Cd1 Pb2 Se1 Te2 (110) (No. 12), 12.5 Å thin film; PBEsol; ionization energy 4.80 eV